{"formula": "NaPbClF2", "sg": "#63", "xc": "r2SCAN", "nearest neighbours (Na–F) [Å]": 2.26, "nearest neighbours (Pb–F) [Å]": 2.38, "nearest neighbours (Pb–Cl) [Å]": 3.23}
{"formula": "SrPd2AsH", "sg": "#63", "xc": "r2SCAN", "nearest neighbours (Pd–H) [Å]": 1.85, "nearest neighbours (Pd–As) [Å]": 2.52, "nearest neighbours (Sr–H) [Å]": 2.81}
{"formula": "Sc4Ir2Cu3", "sg": "#164", "xc": "r2SCAN", "nearest neighbours (Cu–Cu) [Å]": 2.59, "nearest neighbours (Ir–Cu) [Å]": 2.67, "nearest neighbours (Sc–Ir) [Å]": 2.71, "nearest neighbours (Sc–Cu) [Å]": 2.73}
{"formula": "Ca2Ni2Rh3B4", "sg": "Fmmm", "xc": "r2SCAN", "nearest neighbours (Rh–B) [Å]": 2.08, "nearest neighbours (Ni–B) [Å]": 2.10, "nearest neighbours (Ca–B) [Å]": 2.92}
{"formula": "Bi2CuO3(SO4)", "sg": "#15", "xc": "r2SCAN+U", "nearest neighbours (S–O) [Å]": 1.48, "nearest neighbours (Cu–O) [Å]": 1.96, "nearest neighbours (Bi–O) [Å]": 2.24}
{"formula": "MgAg2Ga", "sg": "P4/mmm", "xc": "r2SCAN", "nearest neighbours (Ag–Ga) [Å]": 2.82, "nearest neighbours (Mg–Ag) [Å]": 2.84}
{"formula": "CaAg2PuS4", "sg": "#119", "xc": "r2SCAN", "nearest neighbours (Pu–S) [Å]": 2.72, "nearest neighbours (Ag–S) [Å]": 2.73, "nearest neighbours (Ca–S) [Å]": 2.74}
{"formula": "Cs3BrCl2", "sg": "#164", "xc": "r2SCAN+rVV10", "nearest neighbours (Cs–Cl) [Å]": 3.47, "nearest neighbours (Cs–Br) [Å]": 3.59}
{"formula": "Pb2As3O6Br", "sg": "P21/m", "xc": "r2SCAN", "nearest neighbours (As–O) [Å]": 1.74, "nearest neighbours (Pb–O) [Å]": 2.32, "nearest neighbours (Pb–Br) [Å]": 3.33}
{"formula": "Ba4AsSe2", "sg": "#63", "xc": "r2SCAN+rVV10", "nearest neighbours (Ba–Se) [Å]": 3.21, "nearest neighbours (Ba–As) [Å]": 3.32}
{"formula": "CaPd2Bi3", "sg": "#26", "xc": "r2SCAN+rVV10", "nearest neighbours (Pd–Bi) [Å]": 2.79, "nearest neighbours (Ca–Pd) [Å]": 2.98}
{"formula": "ScCo2Ga3", "sg": "#191", "xc": "r2SCAN", "nearest neighbours (Co–Ga) [Å]": 2.44, "nearest neighbours (Sc–Co) [Å]": 2.94}